DFT results

Si2Cl6(ads) on TiSi2(111) (C54 phase, Si-terminated, precovered with C6H6 at 1.7 × 10¹⁴ cm⁻²) (surface cell area 1.82 nm²) was studied in r2SCAN+rVV10//rev-vdW-DF2 (remark: the same calculation in rev-vdW-DF2 missed its lab check on clean surfaces; the clean surface's cell may differ in width), where its change in adsorption energy from the clean surface (positive if weaker) equals -0.18 eV.
Within r2SCAN ΔSCF on r2SCAN+rVV10 geometries, an N atom (bonded to 3 H, and to Hf of the surface; donating an H bond to O) of intact adsorbed NH3 on clean m-HfO2(001) (areal coverage of 0.95 per square nanometer) (remark: not checked against measurements; the surface is metastable, as it has a lower form) is found to have a core-level N 1s binding-energy shift (relative to N bonded to 3 H in gaseous NH3) of 0.50 eV, an initial-state part of the N 1s shift (relative to N bonded to 3 H in gaseous NH3) of 2.50 eV and a final-state (screening) part of the N 1s shift (relative to N bonded to 3 H in gaseous NH3) of -2.00 eV.